| Compound | Case | Functional | Remark | Transition level above valence band of monolayer WS2 (+4/+3) [eV] |
|---|---|---|---|---|
| W vacancy (V_W) close to the interface between amorphous HfO2 and the underlying monolayer WS2 | 3.1 Å into the 2D WS2 monolayer from interface 2, 6 S nearest neighbours | HISS | one site in one model; one charge is only metastable; includes a wider rearrangement of the stack; not converged with the cell's size; a broken-symmetry spin state; the same calculation in HSE06 missed its lab check | -0.29 |